Simulation summary

a-Ga-Zn-O (cation ratio Ga:Zn = 5:1), O atom (bonded to 2 Ga and 1 Zn; 2.79 Å from the defect) at an O vacancy (charge 0; the missing O was bonded to 3 Ga; nearest metals Ga at 1.3 Å, Ga at 1.4 Å, Ga at 3.0 Å, Ga at 3.2 Å and Ga at 3.5 Å) by r2SCAN (remark: not checked against measurements; a learned potential made the glass; includes a lasting rearrangement of the glass; with the core hole its sign may differ) -> initial-state O 1s binding-energy shift (relative to its element's mean in the defect-free film) -0.48 eV, initial-state O 1s binding-energy shift (relative to the same atom without the defect) -0.09 eV
a-In-Ga-O (cation ratio In:Ga = 1:2), O atom (bonded to 2 In and 2 Ga; 2.90 Å from the defect) at interstitial H (charge -1; as H on metal; nearest metals Ga at 1.7 Å, In at 1.9 Å, Ga at 3.1 Å, Ga at 3.2 Å and In at 3.2 Å) by r2SCAN (remark: not checked against measurements; a learned potential made the glass; usually not the lowest form at this charge; includes a lasting rearrangement of the glass; without the cell's charged background, about 0.2 eV higher per unit of positive charge; with the core hole its sign may differ) -> initial-state O 1s binding-energy shift (relative to its element's mean in the defect-free film) -0.27 eV, initial-state O 1s binding-energy shift (relative to the same atom without the defect) 0.04 eV
amorphous mixed oxide of indium, gallium and zinc in the atomic proportions 1:3:6, O atom (bonded to 1 Ga and 2 Zn; 2.82 Å from the defect) at an O vacancy (charge +2; the missing O was bonded to 2 Ga and 1 Zn; nearest metals Ga at 2.0 Å, Zn at 2.5 Å, Zn at 3.1 Å, Ga at 3.2 Å and Zn at 3.4 Å) by r2SCAN (remark: not checked against measurements; a learned potential made the glass; includes a lasting rearrangement of the glass; without the cell's charged background, about 0.2 eV higher per unit of positive charge; with the core hole its sign may differ) -> initial-state O 1s binding-energy shift (relative to its element's mean in the defect-free film) 0.04 eV, initial-state O 1s binding-energy shift (relative to the same atom without the defect) 0.19 eV
amorphous In-Ga-Zn oxide (In:Ga:Zn = 2:3:1), O atom (bonded to 1 In and 2 Ga; 3.50 Å from the defect) at an O vacancy holding one H (charge +1; as H on metal; the missing O was bonded to 2 Ga and 1 Zn; nearest metals Ga at 1.7 Å, Ga at 1.7 Å, Zn at 2.6 Å, Ga at 3.5 Å and Zn at 3.5 Å) by r2SCAN (remark: not checked against measurements; a learned potential made the glass; includes a lasting rearrangement of the glass; without the cell's charged background, about 0.2 eV higher per unit of positive charge; with the core hole its sign may differ) -> initial-state O 1s binding-energy shift (relative to its element's mean in the defect-free film) -0.17 eV, initial-state O 1s binding-energy shift (relative to the same atom without the defect) 0.06 eV
a-In-Ga-O (cation ratio In:Ga = 2:1), O atom (bonded to 2 In and 1 Ga; 1.89 Å from the defect) at interstitial H (charge +1; as a hydroxyl; nearest metals In at 2.5 Å, In at 2.7 Å, In at 2.7 Å, In at 2.8 Å and In at 2.9 Å) by r2SCAN (remark: not checked against measurements; a learned potential made the glass; without the cell's charged background, about 0.2 eV higher per unit of positive charge; with the core hole its sign may differ) -> initial-state O 1s binding-energy shift (relative to its element's mean in the defect-free film) 0.15 eV, initial-state O 1s binding-energy shift (relative to the same atom without the defect) 0.36 eV
a-In-Zn-O (cation ratio In:Zn = 1:5), O atom (bonded to 4 Zn; 2.92 Å from the defect) at an O vacancy holding one H (charge -1; as H on metal; the missing O was bonded to 1 In and 3 Zn; nearest metals Zn at 1.8 Å, Zn at 2.0 Å, Zn at 2.2 Å, In at 2.7 Å and Zn at 3.0 Å) by r2SCAN (remark: not checked against measurements; a learned potential made the glass; it may ionize in a larger cell; metals trap two of the electrons, and in HSE06 such forms are almost never as stable as charge +1; includes a lasting rearrangement of the glass; without the cell's charged background, about 0.2 eV higher per unit of positive charge; with the core hole its sign may differ) -> initial-state O 1s binding-energy shift (relative to its element's mean in the defect-free film) -0.12 eV, initial-state O 1s binding-energy shift (relative to the same atom without the defect) 0.05 eV
amorphous form of In2O3, O atom (bonded to 3 In; 2.93 Å from the defect) at an O vacancy with one H 2.1 Å away (charge -1; as H on metal; the missing O was bonded to 3 In; the metals nearest to the vacant site are In at 1.6 Å, In at 1.8 Å, In at 2.1 Å, In at 3.6 Å and In at 3.8 Å) by r2SCAN (remark: not checked against measurements; a learned potential made the glass; it may ionize in a larger cell; metals trap two of the electrons, and in HSE06 such forms are almost never as stable as charge +1; without the cell's charged background, about 0.2 eV higher per unit of positive charge; with the core hole its sign may differ) -> initial-state O 1s binding-energy shift (relative to its element's mean in the defect-free film) -0.60 eV, initial-state O 1s binding-energy shift (relative to the same atom without the defect) 0.00 eV
a-In-Ga-O (cation ratio In:Ga = 3:1), O atom (bonded to 4 In; 3.55 Å from the defect) (the lower in shift of 2 such) at interstitial H (charge +1; as a hydroxyl; nearest metals In at 2.4 Å, In at 2.4 Å, In at 2.8 Å, In at 2.9 Å and In at 2.9 Å) by r2SCAN (remark: not checked against measurements; a learned potential made the glass; without the cell's charged background, about 0.2 eV higher per unit of positive charge; with the core hole its sign may differ) -> initial-state O 1s binding-energy shift (relative to its element's mean in the defect-free film) 0.21 eV, initial-state O 1s binding-energy shift (relative to the same atom without the defect) -0.08 eV
a-Ga-Zn-O (cation ratio Ga:Zn = 1:5), O atom (bonded to 4 Zn; 3.74 Å from the defect) at interstitial H (charge +1; as a hydroxyl; nearest metals Zn at 2.3 Å, Zn at 2.5 Å, Zn at 2.5 Å, Zn at 2.6 Å and Zn at 2.7 Å) by r2SCAN (remark: not checked against measurements; a learned potential made the glass; without the cell's charged background, about 0.2 eV higher per unit of positive charge; with the core hole its sign may differ) -> initial-state O 1s binding-energy shift (relative to its element's mean in the defect-free film) -0.02 eV, initial-state O 1s binding-energy shift (relative to the same atom without the defect) 0.14 eV
amorphous mixed oxide of indium, gallium and zinc in the atomic proportions 1:1:4, O atom (bonded to 1 In, 1 Ga and 1 Zn; 2.81 Å from the defect) at an O vacancy holding one H (charge -1; as H on metal; the missing O was bonded to 1 Ga and 2 Zn; nearest metals Zn at 1.4 Å, Ga at 1.8 Å, Zn at 2.0 Å, Zn at 3.4 Å and In at 3.6 Å) by r2SCAN (remark: not checked against measurements; a learned potential made the glass; it may ionize in a larger cell; metals trap two of the electrons, and in HSE06 such forms are almost never as stable as charge +1; without the cell's charged background, about 0.2 eV higher per unit of positive charge; with the core hole its sign may differ) -> initial-state O 1s binding-energy shift (relative to its element's mean in the defect-free film) -0.30 eV, initial-state O 1s binding-energy shift (relative to the same atom without the defect) -0.11 eV
amorphous mixed oxide of indium, gallium and zinc in the atomic proportions 3:2:1, O atom (bonded to 2 In and 1 Ga; 3.15 Å from the defect) at an O vacancy (charge 0; the missing O was bonded to 3 In and 1 Ga; nearest metals In at 1.9 Å, In at 2.1 Å, In at 2.4 Å, Ga at 2.4 Å and Ga at 3.7 Å) by r2SCAN (remark: not checked against measurements; a learned potential made the glass; it may ionize in a larger cell; with the core hole its sign may differ) -> initial-state O 1s binding-energy shift (relative to its element's mean in the defect-free film) -0.57 eV, initial-state O 1s binding-energy shift (relative to the same atom without the defect) 0.06 eV
amorphous In-Ga-Zn oxide (In:Ga:Zn = 3:1:2), O atom (bonded to 3 In and 1 Zn; 3.42 Å from the defect) at an O vacancy (charge +2; the missing O was bonded to 1 In, 2 Ga and 1 Zn; nearest metals Zn at 2.2 Å, Ga at 2.3 Å, Ga at 2.4 Å, In at 2.5 Å and Zn at 3.4 Å) by r2SCAN (remark: not checked against measurements; a learned potential made the glass; without the cell's charged background, about 0.2 eV higher per unit of positive charge; with the core hole its sign may differ) -> initial-state O 1s binding-energy shift (relative to its element's mean in the defect-free film) 0.20 eV, initial-state O 1s binding-energy shift (relative to the same atom without the defect) 0.20 eV
amorphous In-Zn oxide (In:Zn = 2:1), O atom (bonded to 3 In and 1 Zn; 3.03 Å from the defect) at interstitial H (charge -1; as a hydroxyl; nearest metals Zn at 2.1 Å, Zn at 2.4 Å, In at 2.7 Å, In at 2.8 Å and In at 2.9 Å) by r2SCAN (remark: not checked against measurements; a learned potential made the glass; it may ionize in a larger cell; metals trap two of the electrons, and in HSE06 such forms are almost never as stable as charge +1; without the cell's charged background, about 0.2 eV higher per unit of positive charge; with the core hole its sign may differ) -> initial-state O 1s binding-energy shift (relative to its element's mean in the defect-free film) 0.29 eV, initial-state O 1s binding-energy shift (relative to the same atom without the defect) -0.10 eV
a-In-Zn-O (cation ratio In:Zn = 5:1), O atom (bonded to 4 In; 3.58 Å from the defect) at interstitial H (charge +1; as a hydroxyl; nearest metals In at 2.6 Å, In at 2.7 Å, In at 2.8 Å, In at 2.9 Å and In at 3.0 Å) by r2SCAN (remark: not checked against measurements; a learned potential made the glass; without the cell's charged background, about 0.2 eV higher per unit of positive charge; with the core hole its sign may differ) -> initial-state O 1s binding-energy shift (relative to its element's mean in the defect-free film) 0.21 eV, initial-state O 1s binding-energy shift (relative to the same atom without the defect) 0.19 eV
a-In-Zn-O (cation ratio In:Zn = 1:1), O atom (bonded to 3 In and 1 Zn; to 2 In and 2 Zn without the defect; 2.01 Å from the defect) at an O vacancy with one H 4.1 Å away (charge -1; as H on metal; the missing O was bonded to 2 In and 2 Zn; the metals nearest to the vacant site are Zn at 1.6 Å, In at 1.8 Å, In at 2.5 Å, In at 3.1 Å and Zn at 3.3 Å) by r2SCAN (remark: not checked against measurements; a learned potential made the glass; metals trap two of the electrons, and in HSE06 such forms are almost never as stable as charge +1; without the cell's charged background, about 0.2 eV higher per unit of positive charge; with the core hole its sign may differ) -> initial-state O 1s binding-energy shift (relative to its element's mean in the defect-free film) 0.07 eV, initial-state O 1s binding-energy shift (relative to the same atom without the defect) -0.19 eV
amorphous Ga-Zn oxide (Ga:Zn = 1:2), O atom (bonded to 2 Ga and 2 Zn; 2.57 Å from the defect) at an O vacancy holding one H (charge -1; as H on metal; the missing O was bonded to 1 Ga and 2 Zn; nearest metals Zn at 1.5 Å, Ga at 1.6 Å, Zn at 1.9 Å, Ga at 3.2 Å and Zn at 3.2 Å) by r2SCAN (remark: not checked against measurements; a learned potential made the glass; metals trap two of the electrons, and in HSE06 such forms are almost never as stable as charge +1; without the cell's charged background, about 0.2 eV higher per unit of positive charge; with the core hole its sign may differ) -> initial-state O 1s binding-energy shift (relative to its element's mean in the defect-free film) 0.56 eV, initial-state O 1s binding-energy shift (relative to the same atom without the defect) -0.26 eV
a-Ga-Zn-O (cation ratio Ga:Zn = 2:1), O atom (neighbours Ga at 1.83 Å (which has 3 O), Ga at 1.98 Å (5 O), Ga at 2.07 Å (5 O); 2.87 Å from the defect) at an O vacancy (charge 0; the missing O was bonded to 2 Ga and 1 Zn; nearest metals Ga at 1.5 Å, Ga at 1.6 Å, Zn at 1.6 Å, Zn at 3.7 Å and Ga at 3.8 Å) by r2SCAN (remark: not checked against measurements; a learned potential made the glass; with the core hole its sign may differ) -> initial-state O 1s binding-energy shift (relative to its element's mean in the defect-free film) -0.51 eV, initial-state O 1s binding-energy shift (relative to the same atom without the defect) -0.16 eV
amorphous In-Zn oxide (In:Zn = 1:3), O atom (bonded to 3 In and 1 Zn; 3.75 Å from the defect) at an O vacancy with one H 2.4 Å away (charge -1; as H on metal; the missing O was bonded to 1 In and 3 Zn; the metals nearest to the vacant site are In at 1.7 Å, Zn at 1.8 Å, Zn at 2.0 Å, Zn at 2.3 Å and In at 3.3 Å) by r2SCAN (remark: not checked against measurements; a learned potential made the glass; it may ionize in a larger cell; metals trap two of the electrons, and in HSE06 such forms are almost never as stable as charge +1; without the cell's charged background, about 0.2 eV higher per unit of positive charge; with the core hole its sign may differ) -> initial-state O 1s binding-energy shift (relative to its element's mean in the defect-free film) -0.47 eV, initial-state O 1s binding-energy shift (relative to the same atom without the defect) -0.11 eV
a-In-Ga-O (cation ratio In:Ga = 1:1), O atom (bonded to 4 In; to 3 In without the defect; 3.42 Å from the defect) at an O vacancy (charge +2; the missing O was bonded to 3 In and 1 Ga; nearest metals In at 2.4 Å, In at 2.4 Å, Ga at 2.5 Å, In at 2.6 Å and Ga at 3.1 Å) by r2SCAN (remark: not checked against measurements; a learned potential made the glass; includes a lasting rearrangement of the glass; without the cell's charged background, about 0.2 eV higher per unit of positive charge; with the core hole its sign may differ) -> initial-state O 1s binding-energy shift (relative to its element's mean in the defect-free film) 0.01 eV, initial-state O 1s binding-energy shift (relative to the same atom without the defect) 0.04 eV
amorphous mixed oxide of indium, gallium and zinc in the atomic proportions 2:1:1, O atom (bonded to 3 In and 1 Ga; 3.68 Å from the defect) at an O vacancy holding one H (charge -1; as H on metal; the missing O was bonded to 3 In and 1 Zn; nearest metals Zn at 1.7 Å, In at 1.9 Å, In at 2.0 Å, In at 2.4 Å and Ga at 3.7 Å) by r2SCAN (remark: not checked against measurements; a learned potential made the glass; it may ionize in a larger cell; metals trap two of the electrons, and in HSE06 such forms are almost never as stable as charge +1; without the cell's charged background, about 0.2 eV higher per unit of positive charge; with the core hole its sign may differ) -> initial-state O 1s binding-energy shift (relative to its element's mean in the defect-free film) -0.42 eV, initial-state O 1s binding-energy shift (relative to the same atom without the defect) -0.21 eV
amorphous In-Ga-Zn oxide (In:Ga:Zn = 2:1:3), O atom (bonded to 2 In and 2 Zn; 2.72 Å from the defect) at interstitial H (charge -1; as H on metal; nearest metals Zn at 1.5 Å, Zn at 1.8 Å, Zn at 1.9 Å, Zn at 2.9 Å and Zn at 3.4 Å) by r2SCAN (remark: not checked against measurements; a learned potential made the glass; usually not the lowest form at this charge; includes a lasting rearrangement of the glass; without the cell's charged background, about 0.2 eV higher per unit of positive charge; with the core hole its sign may differ) -> initial-state O 1s binding-energy shift (relative to its element's mean in the defect-free film) -0.25 eV, initial-state O 1s binding-energy shift (relative to the same atom without the defect) 0.04 eV
amorphous mixed oxide of indium, gallium and zinc in the atomic proportions 2:1:2, O atom (bonded to 1 In, 2 Ga and 1 Zn; to 1 In, 1 Ga and 2 Zn without the defect; 2.05 Å from the defect) at an O vacancy (charge +2; the missing O was bonded to 2 In, 1 Ga and 1 Zn; nearest metals Ga at 2.1 Å, Zn at 2.4 Å, In at 2.4 Å, In at 2.7 Å and Ga at 3.0 Å) by r2SCAN (remark: not checked against measurements; a learned potential made the glass; includes a lasting rearrangement of the glass; without the cell's charged background, about 0.2 eV higher per unit of positive charge; with the core hole its sign may differ) -> initial-state O 1s binding-energy shift (relative to its element's mean in the defect-free film) 0.49 eV, initial-state O 1s binding-energy shift (relative to the same atom without the defect) 0.47 eV
amorphous In-Ga oxide (In:Ga = 1:5), O atom (neighbours Ga at 1.94 Å (which has 3 O), Ga at 1.94 Å (5 O), In at 2.12 Å (6 O); 3.54 Å from the defect) at an O vacancy (charge 0; the missing O was bonded to 3 Ga; nearest metals Ga at 1.9 Å, Ga at 2.2 Å, Ga at 2.4 Å, Ga at 2.6 Å and Ga at 3.9 Å) by r2SCAN (remark: not checked against measurements; a learned potential made the glass; with the core hole its sign may differ) -> initial-state O 1s binding-energy shift (relative to its element's mean in the defect-free film) -0.61 eV, initial-state O 1s binding-energy shift (relative to the same atom without the defect) -0.80 eV
a-In-Zn-O (cation ratio In:Zn = 1:2), O atom (bonded to 2 In and 2 Zn; 2.67 Å from the defect) at interstitial H (charge -1; as H on metal; nearest metals Zn at 1.7 Å, In at 2.0 Å, Zn at 2.7 Å, In at 2.8 Å and Zn at 2.9 Å) by r2SCAN (remark: not checked against measurements; a learned potential made the glass; usually not the lowest form at this charge; includes a lasting rearrangement of the glass; without the cell's charged background, about 0.2 eV higher per unit of positive charge; with the core hole its sign may differ) -> initial-state O 1s binding-energy shift (relative to its element's mean in the defect-free film) -0.41 eV, initial-state O 1s binding-energy shift (relative to the same atom without the defect) -0.39 eV
amorphous form of InGaZnO4, O atom (bonded to 1 In, 1 Ga and 1 Zn; 2.58 Å from the defect) at an O vacancy holding one H (charge -1; as H on metal; the missing O was bonded to 3 In and 1 Zn; nearest metals In at 2.1 Å, In at 2.1 Å, In at 2.4 Å, Zn at 2.4 Å and Zn at 3.0 Å) by r2SCAN (remark: not checked against measurements; a learned potential made the glass; it may ionize in a larger cell; metals trap two of the electrons, and in HSE06 such forms are almost never as stable as charge +1; without the cell's charged background, about 0.2 eV higher per unit of positive charge; with the core hole its sign may differ) -> initial-state O 1s binding-energy shift (relative to its element's mean in the defect-free film) -0.21 eV, initial-state O 1s binding-energy shift (relative to the same atom without the defect) -0.26 eV
amorphous mixed oxide of indium, gallium and zinc in the atomic proportions 3:1:1, O atom (bonded to 2 In and 1 Ga; 3.65 Å from the defect) at interstitial H (charge -1; as H on metal; nearest metals Zn at 1.6 Å, In at 1.9 Å, In at 3.0 Å, In at 3.4 Å and In at 3.5 Å) by r2SCAN (remark: not checked against measurements; a learned potential made the glass; usually not the lowest form at this charge; without the cell's charged background, about 0.2 eV higher per unit of positive charge; with the core hole its sign may differ) -> initial-state O 1s binding-energy shift (relative to its element's mean in the defect-free film) -0.23 eV, initial-state O 1s binding-energy shift (relative to the same atom without the defect) 0.11 eV
a-Ga-Zn-O (cation ratio Ga:Zn = 1:1), O atom (bonded to 3 Ga; 3.22 Å from the defect) at interstitial H (charge -1; as a hydroxyl; nearest metals Zn at 2.4 Å, Ga at 2.5 Å, Ga at 2.6 Å, Zn at 2.7 Å and Ga at 3.0 Å) by r2SCAN (remark: not checked against measurements; a learned potential made the glass; metals trap two of the electrons; includes a lasting rearrangement of the glass; without the cell's charged background, about 0.2 eV higher per unit of positive charge; with the core hole its sign may differ) -> initial-state O 1s binding-energy shift (relative to its element's mean in the defect-free film) 0.48 eV, initial-state O 1s binding-energy shift (relative to the same atom without the defect) -0.09 eV
amorphous mixed oxide of indium, gallium and zinc in the atomic proportions 1:3:2, O atom (bonded to 1 In and 2 Ga; 2.71 Å from the defect) at an O vacancy (charge 0; the missing O was bonded to 2 In, 1 Ga and 1 Zn; nearest metals In at 1.8 Å, Zn at 1.9 Å, In at 2.3 Å, Zn at 3.2 Å and Ga at 3.2 Å) by r2SCAN (remark: not checked against measurements; a learned potential made the glass; includes a lasting rearrangement of the glass; with the core hole its sign may differ) -> initial-state O 1s binding-energy shift (relative to its element's mean in the defect-free film) 0.60 eV, initial-state O 1s binding-energy shift (relative to the same atom without the defect) 0.39 eV
amorphous mixed oxide of indium, gallium and zinc in the atomic proportions 4:1:1, O atom (bonded to 2 In and 1 Ga; 3.49 Å from the defect) at interstitial H (charge +1; as a hydroxyl; nearest metals In at 2.5 Å, In at 2.6 Å, In at 2.6 Å, In at 2.7 Å and Ga at 2.8 Å) by r2SCAN (remark: not checked against measurements; a learned potential made the glass; without the cell's charged background, about 0.2 eV higher per unit of positive charge; with the core hole its sign may differ) -> initial-state O 1s binding-energy shift (relative to its element's mean in the defect-free film) -0.04 eV, initial-state O 1s binding-energy shift (relative to the same atom without the defect) 0.04 eV
amorphous mixed oxide of indium, gallium and zinc in the atomic proportions 1:2:1, O atom (bonded to 3 Ga; 3.31 Å from the defect) at an O vacancy with one H 2.3 Å away (charge -1; as H on metal; the missing O was bonded to 1 In, 2 Ga and 1 Zn; the metals nearest to the vacant site are Ga at 1.6 Å, In at 1.7 Å, Ga at 2.5 Å, Zn at 2.6 Å and In at 3.7 Å) by r2SCAN (remark: not checked against measurements; a learned potential made the glass; metals trap two of the electrons, and in HSE06 such forms are almost never as stable as charge +1; without the cell's charged background, about 0.2 eV higher per unit of positive charge; with the core hole its sign may differ) -> initial-state O 1s binding-energy shift (relative to its element's mean in the defect-free film) -0.28 eV, initial-state O 1s binding-energy shift (relative to the same atom without the defect) -0.29 eV
amorphous In-Ga-Zn oxide (In:Ga:Zn = 5:1:6), O atom (bonded to 2 In and 2 Ga; 3.89 Å from the defect) at an O vacancy (charge +2; the missing O was bonded to 2 In and 2 Zn; nearest metals Zn at 2.1 Å, In at 2.2 Å, In at 2.6 Å, Zn at 2.8 Å and Zn at 3.1 Å) by r2SCAN (remark: not checked against measurements; a learned potential made the glass; without the cell's charged background, about 0.2 eV higher per unit of positive charge; with the core hole its sign may differ) -> initial-state O 1s binding-energy shift (relative to its element's mean in the defect-free film) 1.18 eV, initial-state O 1s binding-energy shift (relative to the same atom without the defect) 0.25 eV
amorphous Ga2O3, O atom (bonded to 3 Ga; 2.40 Å from the defect) at an O vacancy holding two H (charge 0; as two H on metals; the missing O was bonded to 3 Ga; nearest metals Ga at 1.6 Å, Ga at 2.0 Å, Ga at 2.1 Å, Ga at 3.0 Å and Ga at 3.6 Å) by r2SCAN (remark: not checked against measurements; a learned potential made the glass; with the core hole its sign may differ) -> initial-state O 1s binding-energy shift (relative to its element's mean in the defect-free film) 0.10 eV, initial-state O 1s binding-energy shift (relative to the same atom without the defect) -0.26 eV